Crystal, Space group, Case, Method, Remark, Result
BaSrCaONF, Pnma, -, DFT-HSE06, -, formation energy -2.16 eV per atom
Pb3Cd2S3F4, C2, (10-3) facet, DFT-r2SCAN, -, surface energy 0.40 J/m²
PbZr2GeO8, I-42m, -, DFT-r2SCAN, -, magnetic moment 0.00 μB per atom
Sc6CoTe2, P-62m, (10-10) facet, r2SCAN+rVV10, -, surface energy 0.92 J/m²
Ag2HgSnTeS3, Cm, (010) surface, DFT-r2SCAN, "on (010), next to Hg and S", barrier to splitting gaseous H2 in r2SCAN 0.84 eV; transition-state energy for splitting H2 in r2SCAN 0.84 eV
Cu2VO4, I4_1/amd, (101) facet, DFT-r2SCAN, -, work function 5.23 eV
Mg9HgAl4Se16, P-3m1, -, DFT-r2SCAN, -, formation energy -1.21 eV per atom
Hg2SiS4, I-42m, -, HSE06+D3, -, magnetic moment 0.00 μB per atom